tetragonal Cu3AsS4 | PET-OMAD-S (machine-learned potential) | frequency of the lowest Γ-point optical mode (negative values denote imaginary frequencies): 71.92 cm⁻¹
paraelectric barium aluminate, -2.4% biaxial strain in the (0001) plane | HSE (remark: doubtful) | hole effective mass (harmonic mean over directions): 1.867 m0
Ga3AlSe3S [P3m1], at 1.5 GPa | r²SCAN+D3(BJ) | V/N: 22.8 Å³ per atom
Zr2Ti2Si3GeTe4 [Cc] | PET-MAD-S 1.6 (machine-learned potential) (remark: doubtful: it relaxed to a cell whose proportions differ from the given one's by over 8%) | Voigt–Reuss–Hill shear modulus: 30.61 GPa | E_Hill: 72.61 GPa | highest phonon frequency at q = 0 for the cell used in the calculation: 345.3 cm⁻¹ | energy relative to the Fmm2 ordering: 4.200 meV per atom | ν_H: 0.186 | polycrystalline P-wave velocity: 3.656 km s⁻¹